Calculated properties

| compound | symmetry | system | theory | remark | result |
|---|---|---|---|---|---|
| interstitial La in amorphous SnO2 | - | charge +3, mean over cells | PBEsol on r2SCAN geometries | not checked against measurements; a learned potential made the glass | barrier to diffuse 10 Å from its lowest-energy site 4.48 eV |
| wurtzite AlN | P63mc | Os on Al's site, net spin 3 μB at charge -2 and 2 μB at charge -3 | HISS + one-dimensional multiphonon theory with HSE06 coupling | depends on where the coupling is taken; such values missed their lab check badly, and real capture can be far faster | direct multiphonon electron capture cross-section at 300 K, charge state -2 9.9e-20 cm² |
| O interstitial in amorphous In2O3 | - | at a site where it rests at charge 0 as a peroxide ion, with O bonded to In at 2.21 Å, In at 2.42 Å, and O bonded to In at 2.25 Å, In at 2.32 Å, In at 2.56 Å, Fermi level at the conduction band minimum, against ½O2 | DD-PBE0 | a learned potential made the glass; not checked against measurements, and a related check on crystals missed; a single hole may be bound too weakly; one site in one model | energy required to form the defect in charge state -1 -0.03 eV |
| bare Al(111) | - | ordered monolayer of the thiol C11H22S (R-SH → RS* + ½ H2, R = undec-10-enyl) | optB88-vdW on rev-vdW-DF2 geometries | this kind of calculation missed its lab check | molecular areal density of lowest energy per molecule (candidates 3.63, 4.15 and 4.84) 4.15 molecules/nm² |
| RhSi | Pnma, orthorhombic | In_Rh | optB86b-vdW on r2SCAN geometries | not checked against measurements | heat of solution of indium (references: bulk In and bulk Rh) 2.90 eV |
| C2H4 adsorbed on a PtSi(011) slab (axes b < a < c), Si-terminated and precovered with 15.8 Si per nm² | - | 1.58 nm² cell | rev-vdW-DF2 | this method missed its lab check on clean surfaces; the surface itself rearranges; the layer rearranges into a higher form than its reference, and a lower one may exist; the search may have missed a lower arrangement of the layer | ΔE_ads (negative for stable adsorption) -1.76 eV; adsorption energy relative to that on the clean surface (positive = destabilized) 0.04 eV |
| reaction Mo(CH2CHCH2)Cp(CO)2* → Mo(cyclo[CCHCHCHCH])(CH2CHCH2)(CO)2* + H* on Mo(110) precovered with 4.6 NH per nm² | - | 1.75 nm² cell | rev-vdW-DF2 | this method missed its lab check on clean surfaces' barriers; the barrier may be too high, as the path starts above the reactants' lowest state | activation energy from the adsorbed reactant 1.51 eV; ETS − E(gas-phase reactant) -3.27 eV; transition-state energy relative to that on the clean surface, both referenced to the gas phase 0.95 eV |
| Cr(001)/P4mm-PbZr0.5Ti0.5O3(001)/Cr(001) junction in short circuit | - | 16 cation planes thick, ending in (Zr,Ti)O2 below and PbO above, ordered alloy, bcc Cr strained to fit the film, abrupt single-domain model, at the bottom electrode | PBEsol on r2SCAN+rVV10 geometries | the same calculation in r2SCAN+rVV10 missed its lab check; sensitive to spin; a band edge may be pinned at the Fermi level; carriers spilled into the film in r2SCAN+rVV10, so barriers and fields reflect a pinned band edge, not the interface; electrons in the film probably pin an interface's barrier; includes any change in the interface's bonding | switching-induced shift of the electron injection barrier (P away from minus toward the electrode) 0.46 eV |
| C dangling bond (backed by three C, a C on a Si site of the top layer) with added CH3 near the interface of SiO2 on the polar faces of 4H-SiC (model 4) | - | 1.1 Å into the 4H-SiC from interface 1, the Si face, (0001), of 4H-SiC against SiO2 | HISS | one site in one model; the site was built around H, so may be tight; a lower structure may be missing; its depth differs with its charge; not checked against measurements | free-radical CH3 binding energy (positive for binding), total charge 0 unchanged 2.80 eV; binding energy (positive if bound) relative to a free CH3 radical (Fermi level at the VBM of 4H-SiC) 1.13 eV; binding energy (positive if bound) relative to a free CH3 radical (Fermi level at mid-gap of 4H-SiC) 2.80 eV; binding energy (positive if bound) relative to a free CH3 radical (Fermi level at the CBM of 4H-SiC) 2.80 eV |
| amorphous In-Ga-O with In:Ga = 1:5 | - | O atom (bonded to 1 In and 2 Ga; 3.34 Å from the defect) at an O vacancy (charge +2; the missing O was bonded to 3 Ga; nearest metals Ga at 1.9 Å, Ga at 2.2 Å, Ga at 2.8 Å, Ga at 3.0 Å and Ga at 3.3 Å) | DFT-r2SCAN | not checked against measurements; a learned potential made the glass; includes a lasting rearrangement of the glass; without the cell's charged background, about 0.2 eV higher per unit of positive charge; with the core hole its sign may differ | initial-state contribution to the O 1s binding energy shift from the average over O atoms in the defect-free film -0.06 eV; initial-state contribution to the O 1s binding energy shift, referenced to the same atom with no defect present -0.17 eV |
| Si-substituted Pca2₁ Hf0.75Zr0.25O2, 3.12% of cation sites | - | stress-free, one quasi-random Hf23Zr8SiO64 cell | DFT-r2SCAN | not checked against measurements | ⟨ε∞⟩ 4.75 |
| Ta2Si | I4/mcm | - | PBEsol + non-self-consistent spin-orbit coupling on rescaled r2SCAN geometries | - | bulk DOS at the Fermi level 0.335 states/(eV atom) |
| the gas-phase dissociative electron attachment e⁻ + CoCp(thf) → Co(thf) + Cp⁻ | - | thf: tetrahydrofuran | ωB97M-V//ωB97X-D3(BJ) | not checked against measurements | 0 K thermochemical threshold energy 1.59 eV |
| tetragonal perovskite PbTiO3 | - | Ce_Ti | r2SCAN with HSE06 band edges | a further charge may be stable; not checked against measurements | lowest stable defect charge state -1 e |
| Si(100)-(2×1), with one OH and one H on each dimer, and every OH on the same side of the row | - | band of the symmetric Mo-O stretch of O bonded to Mo and Si (mixed with the Si-O stretch of O bonded to Mo and Si; one mode per cell) at the reacting site after the step O-H* + O-MoO2Cl* → (O)2MoO2* + HCl (earlier: MoO2Cl2 binds at O-H and loses Cl as HCl), 1.2 nm² cell | r2SCAN+rVV10 | the product may have lower forms | bond length averaged over the stretching bonds 1.888 Å; Cartesian force constant of the bonded pair projected onto the bond axis 19.8 eV/Å²; relative contribution of the named vibration to the band 66 % |
| monoclinic (P21/c) ZrO2 with Y on 3.12% of the cation sites and Cl on 1.56% of the anion sites | - | stress-free, one quasi-random Zr31YO63Cl cell | DFT-PBEsol | not checked against measurements | ⟨ε∞⟩ 5.32 |
| HfZrO4 | Pc | Mg on Hf's site next to a vacancy of O, on the O site with 2 Hf + 1 Zr neighbours at a mean 2.11 Å, net spin 1 μB at charge -1 and 0 μB at charge -2, in a metastable form at charge -2 | DFT-r2SCAN | such values missed their lab check | E(q = -1, Req of q = -2) − E(q = -1, Req of q = -1) 0.86 eV; S (q = -1, from the q = -2 geometry) 22; 1D effective phonon energy ħΩ, charge -1, -1/-2 CCD 30 meV; E(q = -2, Req of q = -1) − E(q = -2, Req of q = -2) 0.72 eV; S (q = -2, from the q = -1 geometry) 19; 1D effective phonon energy ħΩ, charge -2, -1/-2 CCD 28 meV |
| α-Al2O3 | R-3c | Pd on Al's site, charge -1, spin 1, about C3 symmetry, nucleus: O with 4 Al at 1.85 to 1.99 Å, 4.77 Å from the atom with the most spin, mean of 3 alike | PBEsol on HSE06 geometries | - | ¹⁷O Fermi contact term -1.54 MHz; ¹⁷O dipolar hyperfine coupling T (A∥ = a_iso + 2T) -0.62 MHz; ¹⁷O CQ 2.58 MHz; Voronoi atomic spin population ρ 0.007 electrons |
| amorphous In-Zn oxide (In:Zn = 5:1) | - | O atom (bonded to 4 In at 2.12 to 2.25 Å), defect-free, quenched sample 6 | r2SCAN with semicore states | such values missed their lab check; a learned potential made the glass; the sign means little, as η is near 1 | ¹⁷O NMR quadrupolar coupling parameter C_Q -1.28 MHz |
| hydroxylated beta-phase Ga2O3(010) carrying 5.8 on-top OH and 5.8 bridging OH per nm² | - | etch step *Ga + *OH + HF(g) + H2O(g) → *Ga-F + H2O(g) + H2O(g) (HF turning OH into H2O, with H2O as the proton's relay), 1.37 nm² cell | r2SCAN+rVV10 | the saddle covers only a later part of the step | calculated E_gap (thin slab, incl. surface states, TS) 3.43 eV |
| amorphous Ga-Zn-O with Ga:Zn = 5:1 | - | Ga atom (bonded to 5 O at 1.84 to 2.06 Å), defect-free, quenched sample 4 | r2SCAN with semicore states | such values missed their lab check; a learned potential made the glass | quadrupole interaction constant C_Q of the ⁷¹Ga nucleus -12.5 MHz |
| AlSb | - | P_Al, charge +1, 1 unpaired electron | DFT-PBEsol | its small supercell probably lowers the symmetry; from a small supercell, whose images affect the defect strongly | shortest P–Sb distance around P (×4) 2.67 Å; P–Sb stretching force constant for the 4 nearest Sb neighbors 3.3 eV/Å² |
| SiO2 on Si(111) | - | Si atom (bonded to 4 Si at 2.36 to 2.42 Å; 2.4 Å from the defect's centre; 1.5 Å into the Si from the interface) at a Si vacancy (charge 0; 0.9 Å into the Si from the interface) in a stack | DFT-HSE06 | one small model of the interface | ground-state intrinsic atomic orbital (IAO) charge on the silicon atom -0.20 e |
| WHCl4 + AlH3 → WH2Cl3 + AlH2Cl (gas-phase ligand exchange) | - | - | collision theory for hard spheres 5 Å across | not checked against measurements; no saddle was found, and the real rate may be far lower; the pair may be trapped as a complex | upper bound on log10 k_HPL at 100 °C (k in cm³/molecule/s) -9.4; upper bound on log10 k_HPL at 200 °C (k in cm³/molecule/s) -9.3; upper bound on log10 k_HPL at 300 °C (k in cm³/molecule/s) -9.3; upper bound on log10 k_HPL at 400 °C (k in cm³/molecule/s) -9.2 |
| aqueous cleavage of the Si-H bond of Si-H on the dimer of a nine-atom cage cut from Si(100) and capped with H (a cluster model of silicon) by F⁻ | - | 3 further explicit waters, etchant at 1 mol/L, associative path | ωB97M-V/C-PCM//B3LYP-D4 | this method missed its lab check | log₁₀(k_TST/s⁻¹) per bond (25 °C, [etchant] = 1 M) -11.2 |
| interstitial O near the interface of Al2SiO5 on GaN(0001) | - | 1.3 Å into the GaN from interface 2, the N face, (000-1), of GaN against Al2SiO5, bonded to 4 Ga at charge +2, bonded to 3 Ga at charge -2 | DFT-HSE06 | one site in one model | total spin magnetisation in charge state 0 0.00 μB; closest-neighbor bond length of the O atom, to N, charge state 0 1.445 Å; IAO charge of the O atom, charge state 0 -0.47 e |
| MgO | - | Ti_Mg-H_i pair, charge 0, spin 1/2, about Cs symmetry, nucleus: O with 1 H at 2.01 Å, 5 Mg at 2.01 to 2.26 Å and 1 Ti at 2.15 Å, 2.15 Å from the atom with the most spin, mean of 2 alike | DFT-HSE06 | - | ¹⁷O Fermi contact term 4.70 MHz; ¹⁷O dipolar hyperfine coupling T (A∥ = a_iso + 2T) -2.92 MHz; ¹⁷O CQ 1.74 MHz; quadrupole asymmetry parameter 0.08; Voronoi atomic spin population ρ 0.011 electrons; s-projected spin magnetization within the atom's PAW sphere -0.001 electrons |
| reaction CuI* → Cu* + I* on Al-terminated θ-CuAl2(001) precovered with 6.8 CH3 per nm² | - | 1.46 nm² cell | harmonic transition-state theory on RPBE//rev-vdW-DF2 | the surface itself rearranges; the layer rearranges into a higher form than its reference, and a lower one may exist; no saddle, as the path falls straight to the products | log10 of the forward rate coefficient in s⁻¹ at 200 °C 7.8; log10 of the forward rate coefficient in s⁻¹ at 300 °C 8.6; log10 of the forward rate coefficient in s⁻¹ at 400 °C 9.1; log10 of the reactive uptake coefficient at 300 °C, excluding site blocking by the layer 0.0 |
| W/o-Hf0.5Zr0.5O2/W stack in short circuit ((001)-oriented Pca2_1 film, (110)-oriented metal) | - | 8 cation planes thick, ordered alloy, bcc W strained to fit the film, abrupt single-domain model, polarization counted from cubic fluorite, with Mo in place of all the outermost cations and 1 O added for each outermost cation at its top interface, polarized away from the top interface, planes counted from the interface that the polarization points away from | r2SCAN+rVV10 | not checked against measurements | average cation Bader charge in cation layer 1 2.09 e; average cation Bader charge in cation layer 2 2.67 e; average cation Bader charge in cation layer 3 2.67 e; average cation Bader charge in cation layer 4 2.67 e; average cation Bader charge in cation layer 5 2.67 e; average cation Bader charge in cation layer 6 2.67 e |
| MoSi2 | I4/mmm, tetragonal | decohesion at a (001) layer of arsenic atoms substituting for silicon, C11b structure, 2.44 As per nm² or 1 per 4 primitive cells of the plane, neutral cell, cut between atomic planes 1.33 Å apart, with Si outermost on both sides, with As in the crystal before cleaving | DFT-r2SCAN | - | Bader charge on As -0.51 e; minimum As-Mo distance 2.606 Å; length increase ΔL perpendicular to the sheet 0.02 Å |
| second intermediate in the aqueous cleavage of the Si-O bond of Si-OH at a corner of the cube Si8O12, whose other corners bear H (a cluster model of SiO2) by HF2⁻ | - | 3 further explicit waters, etchant at 1 mol/L, associative path; at this point: adduct | ωB97M-V/SMD//B3LYP-D4 | - | Wiberg bond index (WBI) for the Si-O bond to the departing group 0.42; IAO charge on the central Si atom 1.94 e; IAO charge on the leaving O -0.73 e; Wiberg bond order of the new Si–F bond 0.60 |
| sinoite (Si2N2O) | - | P_Si-P_Si pair, charge -1, spin 1/2, about C1 symmetry, nucleus: Si with 1 O at 1.63 Å and 3 N at 1.71 to 1.74 Å, 2.98 Å from the atom with the most spin | PBEsol on HSE06 geometries | this charge is never the stable one; the isotropic part lacks core polarization | isotropic HFCC of ²⁹Si -59.1 MHz; ²⁹Si dipolar hyperfine coupling T (A∥ = a_iso + 2T) -2.65 MHz |